We ran PBEsol on a two-dimensional structure of V2MoO8 (uniaxial strain ε_xx = +0.5%, x ∥ shortest lattice vector) and found that its mean electron mass is 0.88 electron masses.
When GeSi6C7 in No. 160 is calculated with PBEsol, the mean electron mass is 0.42 electron masses.